Simulation summary

Calculations on silicon at the zirconium position neighboring fluorine at the oxygen position in monoclinic ZrO2 (charge +1, at a 3-fold site of O, C1 symmetry, atom: the defect's F, with 2 Zr, 2 O and 1 Si as neighbours) with DFT-r2SCAN yield an Einstein wavenumber ν̃_E in the stiffest direction with the remaining atoms held fixed of 360 cm⁻¹, an Einstein-oscillator wavenumber ν̃_E for one atom vibrating along its second-stiffest axis in an otherwise rigid lattice of 338 cm⁻¹ and a lowest principal Einstein frequency of the atom with the rest of the lattice held fixed of 200 cm⁻¹. With r2SCAN on HSE06 geometries, we obtain for an interstitial hydrogen atom neighboring an interstitial hydrogen atom in C-type Y2O3 (charge +1, spin 1/2, about C1 symmetry, nucleus: H with 6 O at 2.33 to 2.59 Å and 4 Y at 2.40 to 2.46 Å, part of the defect and with the most spin) (remark: this charge is never the stable one) an isotropic hyperfine constant a of the ¹H nucleus of 1062 MHz, a ¹H anisotropic hyperfine constant b (A∥ = a + 2b) of 0.75 MHz and a ∫(ρ↑ − ρ↓) dV over the atom's Voronoi cell of 0.560 electrons. Calculations on Sb on Hf's site in HfZrO4 in Pc (net spin 0 μB at charge +1 and 1 μB at charge 0) with DFT-HSE06 (remark: one charge is never the lowest (negative U)) yield a generalised configuration coordinate offset ΔQ between the +1 and 0 charge states of 2.78 amu^½ Å and a maximum ionic displacement between the +1 and 0 charge states of 0.32 Å. With G0W0@ωB97X-D3(BJ)//ωB97X-D3(BJ), we obtain for gaseous AsS2 (name: arsenic disulfide) (remark: not checked against measurements) an IE of occupied level 7, numbered from the top with degenerate levels merged of 13.4 eV, an IE of occupied level 8, numbered from the top with degenerate levels merged of 16.9 eV, an IE of occupied level 9, numbered from the top with degenerate levels merged of 17.5 eV, an IE of occupied level 10, numbered from the top with degenerate levels merged of 21.6 eV, an IE of occupied level 11, numbered from the top with degenerate levels merged of 22.1 eV and an IE of occupied level 12, numbered from the top with degenerate levels merged of 24.0 eV. With r2SCAN on HSE06 geometries, we obtain for an interstitial hydrogen atom neighboring zirconium at the aluminum position in alpha-Al2O3 (charge -1, spin 1/2, about C1 symmetry, nucleus: H with 1 Al at 1.68 Å and 1 Zr at 1.77 Å, part of the defect, 1.77 Å from the atom with the most spin) an isotropic hyperfine constant a of the ¹H nucleus of -20.8 MHz, a ¹H anisotropic hyperfine constant b (A∥ = a + 2b) of 7.15 MHz and a ∫(ρ↑ − ρ↓) dV over the atom's Voronoi cell of 0.052 electrons. Calculations on the uncharged aqueous species [Ru(H2PO4)3(H2O)3] (octahedral, doublet, ligand bound by 3 phosphoryl O, protonated at phosphoryl O ×6; ligand, in any protonation state: phosphate) with B3LYP-D4/C-PCM with no outer waters yield an oxygen–hydrogen bond length for the most positive hydrogen of 0.974 Å, a vibrational ZPE of 511.2 kJ/mol and a number of atoms directly bonded to the ruthenium atom of 6. With r2SCAN+rVV10, we obtain for ZrO2 (Pca2₁) doped with Ti at 12.5% of the cation sublattice (film orientation (111), -2% biaxial strain, single quasi-random Zr28Ti4O64 supercell, lowest unconstrained path located for switching 32 formula units) (remark: not checked against measurements) an activation barrier for ferroelectric switching of 17.3 meV per formula unit. Calculations on an O atom (bonded to 2 In and 2 Zn; to 1 In and 3 Zn without the defect; 3.52 Å from the defect) at an O vacancy holding two H (charge +2; as one H on metal and a hydroxyl; the missing O was bonded to 1 Ga and 3 Zn; nearest metals Zn at 1.9 Å, Zn at 2.0 Å, Zn at 2.3 Å, Ga at 3.1 Å and Zn at 3.4 Å) in non-crystalline In–Ga–Zn oxide with [In]:[Ga]:[Zn] = 2:1:3 with DFT-r2SCAN (remark: such values missed their lab check; a learned potential made the glass) yield a ¹⁷O quadrupole coupling constant (C_Q) of 2.01 MHz and an electric-field-gradient (EFG) asymmetry η of 0.46. With r2SCAN+rVV10//rev-vdW-DF2, we obtain for the reaction HI* + O* → OH* + I* on Al/Cu-terminated η2-CuAl(001) (axes b < c < a) (remark: the same calculation in rev-vdW-DF2 missed its lab check) an ETS − EIS, with the reactants adsorbed separately as the initial state of 0.11 eV. With RPBE//r2SCAN+rVV10, we obtain for the etch step (*O)3SiBr + HCl(g) → (*O)2SiBrCl + *OH (HCl breaking the Si-O back bond) on α-cristobalite SiO2(101) surface with 4.9 single silanols/nm² (1.63 nm² supercell) (remark: not checked against measurements) a ΔE_ads prior to reaction (< 0 when bound) of -0.13 eV. With DFT-r2SCAN, we obtain for cobalt substituted for nickel at the Σ11 (113)[1-10] symmetrical tilt grain boundary in fluorite-structured NiSi2 (solute swapped for a Ni atom 1.9 Å from the plane of the boundary, one per 0.72 nm² of boundary area) (remark: not checked against measurements) an E_seg relative to a substitutional site in bulk NiSi2 (negative if bound) of 0.58 eV. Calculations on I bound to the Ti vacancy in TiAlN2 in No. 141 (I next to 6 N and 3 Ti, one Al atom moved from its own site to a site of Ti, including the vacancy's formation, I taken from HI with release of H2, removed Ti referred to the pure element) with r2SCAN+rVV10 on rescaled r2SCAN geometries (remark: not checked against measurements) yield an energy of solution ΔE_sol (ZPE not included) of 12.54 eV and a ZPE-corrected solution energy (ZPE from r2SCAN) of 12.57 eV.